Simulation summary

crystal  symmetry  case  theory  remark  result
CaPd2Au4  I4/mmm  (101) facet, film 4.2 angstroms in thickness  r²SCAN+SOC  -  work function Φ 5.1 eV
CaScSe2  -  thin (100)-oriented layer, roughly 8 Å in thickness, a {110} face of the cubic parent, outermost calcium substituted with barium  r²SCAN  -  work function Φ 2.2 eV
V6Mo2Mn  C2/m  (010) facet, film 8.5 angstroms in thickness  MACE-MPA-0 (machine-learned potential)  -  surface energy σ 2.6 J/m²
Tl2MnSnTe4  I-42m  (100) facet, film 8.4 angstroms in thickness  GGA-PBEsol  not the ground state  IP 5.0 eV